With GGA-PBEsol, we obtain for the B5PAs2Sb2(010) surface (Imm2, #44) (3.5 Å thick layer) (remark: doubtful) an electron work function of 4.26 eV.
Calculations on the AgAl(001) surface (P2_1/m, #11) (13.3 Å thick layer) with r²SCAN yield an electron work function of 4.47 eV.
Calculations on the (110) surface of Ti4Ru5Sn (P4/mmm) (4.3 Å film) with GGA-PBEsol yield an electron work function of 4.58 eV.
Calculations on the CaLa4Te5(001) surface (I4/mmm, #139) (16.0 Å thick layer) with HSE yield an electron work function of 2.95 eV.
Calculations on the (10-10) surface of Ti2Sn (P63/mmc) (12.2 Å film) with r²SCAN yield an electron work function of 4.18 eV.
With r²SCAN, we obtain for the (11-20) surface of BaCaAs2 (P-6m2) (14.2 Å film) an electron work function of 2.69 eV.
With MGGAC, we obtain for the (110) surface of YZn4Ga2 (Cmmm) (7.7 Å film) an electron work function of 4.49 eV.
With r²SCAN, we obtain for the rock-salt RuH(110) surface (9.8 Å thick layer) an electron work function of 4.42 eV.
With r2SCAN+SOC, we obtain for the (10-10) surface of SrAgCu2Sb2 (P-3m1) (3.8 Å film) (remark: doubtful) an electron work function of 4.21 eV.
With r2SCAN+rVV10, we obtain for the HfCo2P2(10-11) surface (P-3m1, #164) (13.9 Å thick layer) an electron work function of 4.43 eV.
Calculations on the (110) surface of RhPdAgIn (F-43m) (6.7 Å film) with r²SCAN yield an electron work function of 4.68 eV.
Calculations on the hexagonal CrSi2(0001) surface (6.3 Å thick layer) with DFT-LDA yield an electron work function of 4.49 eV. Experiment gives CrSi2 (P6222) a work function of 3.9 eV (approximate mid-value of reported values).